Calculated properties

At the r²SCAN level, a neutral vacancy on the N sublattice (VN) (next to 3 Cr and 3 Ti) in rhombohedral Ti4CrCN4 [R-3m, rhombohedral] (calculated in a cell of 40 atoms) shows an average outward displacement of the defect's nearest neighbors of 0.037 Å and a maximum change in position of a host atom of 0.051 Å.